DFT results

1. amorphous InGaZnO4 (cooled at 3 K/ps), Ga atom (bonded to 4 O; 3.76 Å from the defect) at an O vacancy (charge 0; the missing O was bonded to 3 In; nearest metals In at 1.9 Å, In at 2.0 Å, In at 2.1 Å, Zn at 2.9 Å and Ga at 3.4 Å): LAK on r²SCAN geometries (remark: such values missed their lab check; a learned potential made the glass) C_Q(⁷¹Ga) -18.3 MHz